{"formula": "ZrPbGeSiO8", "sg": "P2", "xc": "DFT-PBEsol", "formation energy from the elements [eV per atom]": -2.08}